DFT results

Compound; Symmetry; Theory; Remark; Mixing energy relative to InGaSb₂ and InAlSb₂ in the I4̄2d structure [meV/atom]
In2AlGaSb4; I-4; DFT-HSE06; doubtful: it includes the strain energy of another functional's geometry; 0.691